We ran r²SCAN on Pd2CdAs [Cmcm, no. 63] and found that its density is 9.78 g/cm³, its energy above competing phases is 61 meV/atom, its cohesive energy is 3.39 eV/atom and its states at Fermi level is 0.35 per eV per atom.
When URh2B2C [I4/mmm, no. 139] is calculated with r²SCAN, the density is 10.73 g/cm³, the energy above competing phases is -21 meV/atom, the cohesive energy is 6.62 eV/atom and the states at Fermi level is 0.27 per eV per atom.
We ran r2SCAN+rVV10 on SrLaTcN4 [P21/c, no. 14] and found that its density is 5.76 g/cm³, its energy above competing phases is -149 meV/atom and its cohesive energy is 5.69 eV/atom.
We ran r2SCAN+rVV10 on Y2Ti2O5S2 (yttrium titanium oxysulfide) [I4/mmm, no. 139] and found that its density is 4.28 g/cm³, its energy above competing phases is -31 meV/atom and its cohesive energy is 6.78 eV/atom.